{"formula": "Sr3Mn2O5F2", "sg": "I4/mmm", "xc": "DFT-r2SCAN", "largest local magnetic moment (spin contribution) [μ_B]": 3.500}
{"formula": "tetragonal La2FeAlO6", "sg": "P4/mmm, #123", "case": "P = 8 GPa", "xc": "DFT-PBE", "remark": "doubtful", "largest local magnetic moment (spin contribution) [μ_B]": 1.932}
{"formula": "NaFeV2O7", "sg": "P2/c", "xc": "PBE+U", "largest local magnetic moment (spin contribution) [μ_B]": 4.290}
{"formula": "monoclinic Ni3Cu4", "sg": "C2/m, #12", "case": "under uniaxial strain of +1.5% in the [010] direction", "xc": "DFT-PBE", "largest local magnetic moment (spin contribution) [μ_B]": 0.178}